Simulation summary

Q: What does HISS+SOC give for KSrBr3 in Cmcm?
A: The electron effective mass m* is 0.36 m0.

Q: What does DFT-HSE06 give for Rb2CaBr4 in C2/m?
A: The electron effective mass m* is 0.36 m0.

Task: estimate the DFT-PBEsol result for RhAgRb2Cl6 in P-3m1, trigonal.
Answer: electron effective mass m* 1.30 m0

Task: estimate the DFT-PBEsol result for IrKS2 in R-3m, rhombohedral.
Answer: electron effective mass m* 0.38 m0

Q: What does DFT-r2SCAN give for Ga6PSb3As2 in C2, monoclinic?
A: The electron effective mass m* is 0.04 m0.

Task: estimate the DFT-r2SCAN result for ZnAgPS3O in P1, triclinic.
Answer: electron effective mass m* 0.30 m0

Task: estimate the DFT-r2SCAN result for Cs2KRbHg2Te2 in P4222.
Answer: electron effective mass m* 0.51 m0

Task: estimate the DFT-PBEsol result for Ba2MgBi2 in Cmc21.
Answer: electron effective mass m* 0.09 m0

Task: estimate the r²SCAN+SOC result for Ba3SrBi2S in Immm.
Answer: electron effective mass m* 0.24 m0

Q: What does DFT (LDA) give for SbSeCl in R-3m, rhombohedral?
A: The electron effective mass m* is 0.24 m0.

Q: What does EV93 give for a two-dimensional crystal of ZrTeS4 in P2/m, monoclinic (3L) (remark: doubtful)?
A: The electron effective mass m* is 0.57 m0.

Task: estimate the TASK result for Li2MgZrSe2S2 in P2/m.
Answer: electron effective mass m* 0.41 m0